First-principles data

DFT (r2SCAN) predicts that In-site-doped In2O3 (Ia-3) with [La]/([La] + [In]) = 1.56% (4.8×10²⁰ cm⁻³) (dopants neutral and periodically repeated, 6-fold coordinated by O, cell held at the undoped r2SCAN lattice, Wyckoff site symmetry 2) (remark: not checked against measurements; another form is close in energy, and other methods may prefer it) has an average distance from La to its nearest neighbors of 2.363 Å, a length of the shortest bond to lanthanum of 2.291 Å, a longest bond length around La of 2.424 Å, a La offset from the regular lattice position of 0.04 Å, a mean bond distance between the atom to be replaced and its first neighbours in the perfect host crystal of 2.189 Å and an average linear lattice strain if the cell were allowed to relax of 0.192 %.